First-principles data

compound	case	functional	remark	result
dried non-crystalline SiO$_2$ with strained, surface-exposed Si and free OH at an areal density of 1.4 nm⁻²	surface Si atom (bonded to 3 O, and to N of the adsorbate; 1.3 Å below the adsorbate-free surface's top heavy atom; one of 3 alike) beside reacted Hf(NEtMe)4 (split into C6H16HfN2 (on O and Si) and 2 × C3H8N (on Si)), coverage 0.69 per nm²	r2SCAN on r2SCAN+rVV10 geometries	one small patch, and a learned potential made the glass; the surface is metastable, as it has a lower form; other products may be lower	atoms-in-molecules (AIM) charge on Si in the ground state 3.19 e; Bader charge on Si in the core-hole state, including the charge of the hole 3.37 e; range of initial-state Si 2p3/2 core-level shifts among like atoms (max − min) 0.32 eV
adsorbate-free Si(100) with buckled Si-Si dimers in a p(2×2) arrangement	surface Si atom (bonded to 3 Si, and to N of the adsorbate; 0.4 Å below the adsorbate-free surface's top heavy atom; one of 2 alike) beside intact adsorbed N2O, coverage 0.85 per nm²	r2SCAN on r2SCAN+rVV10 geometries	at best metastable, as a reacted form is lower	atoms-in-molecules (AIM) charge on Si in the ground state 0.78 e; Bader charge on Si in the core-hole state, including the charge of the hole -0.45 e